- La4Be61Si6 (space group P321): r2SCAN net magnetization 0.00 μB per atom